A carbon vacancy complexed with silicon-site magnesium in 4H-silicon carbide (4H polytype, charge -1, spin 1/2, on the hexagonal site of C and the quasi-cubic site of Si, about Cs symmetry, nucleus: Si with 4 C at 1.88 to 1.89 Å, 3.01 Å from the atom with the most spin) was studied in DD-PBE0 on HSE06 geometries (remark: the isotropic part lacks core polarization), where its isotropic ²⁹Si hyperfine coupling a equals -28.3 MHz and its axial ²⁹Si hyperfine coupling b (A∥ = a + 2b) equals -2.58 MHz.

Within DD-PBE0 on HSE06 geometries, a lattice vacancy complexed with substitutional germanium in diamond cubic silicon (charge -1, spin 3/2, about C3v symmetry, nucleus: Si with 3 Si at 2.36 to 2.37 Å, with the most spin, mean of 3 alike) (remark: the ground state is unsure; the isotropic part lacks core polarization) is found to have an isotropic ²⁹Si hyperfine coupling a of -140 MHz and an axial ²⁹Si hyperfine coupling b (A∥ = a + 2b) of -13.7 MHz.

Hydrogen at an interstitial site complexed with hydrogen at an interstitial site in beta-silicon nitride (charge -1, spin 1/2, about Cs symmetry, nucleus: Si with 4 N at 1.71 to 1.74 Å, 5.58 Å from the atom with the most spin) was studied in DD-PBE0 on HSE06 geometries (remark: this charge is never the stable one; the isotropic part lacks core polarization), where its isotropic ²⁹Si hyperfine coupling a equals -11.1 MHz and its axial ²⁹Si hyperfine coupling b (A∥ = a + 2b) equals -0.60 MHz.

Silicon-site lead in α-quartz silicon dioxide (charge +1, spin 1/2, about C1 symmetry, nucleus: Si with 4 O at 1.60 to 1.64 Å, 3.35 Å from the atom with the most spin) was studied in r2SCAN on HSE06 geometries (remark: HSE06, which gave the structure, may spread the hole too far; the isotropic part lacks core polarization), where its isotropic ²⁹Si hyperfine coupling a equals 3.69 MHz and its axial ²⁹Si hyperfine coupling b (A∥ = a + 2b) equals -0.35 MHz.

Within r2SCAN on HSE06 geometries, silicon-site titanium in Si₂N₂O (disilicon dinitride oxide) (Cmc2₁) (charge -1, spin 1/2, about C1 symmetry, nucleus: Si with 1 O at 1.63 Å and 3 N at 1.67 to 1.74 Å, 3.23 Å from the atom with the most spin) (remark: the isotropic part lacks core polarization) is found to have an isotropic ²⁹Si hyperfine coupling a of -39.9 MHz and an axial ²⁹Si hyperfine coupling b (A∥ = a + 2b) of -1.61 MHz.